Calculated properties

crystal & system & functional & Sb-N distance (breaking bond) [Å] & Sb-N Mayer bond order (breaking bond) & Al-H distance (breaking bond) [Å] & Al-H Mayer bond order (breaking bond) & Sb-H distance (forming bond) [Å] & Sb-H Mayer bond order (forming bond) \\
\hline
the transition state of the gas-phase ligand exchange Sb(N(CH3)2)3 + AlH3 → SbH(N(CH3)2)2 + AlH2(N(CH3)2) & singlet path & ωB97X-D3(BJ) & 2.42 & 0.36 & 1.71 & 0.47 & 1.95 & 0.43 \\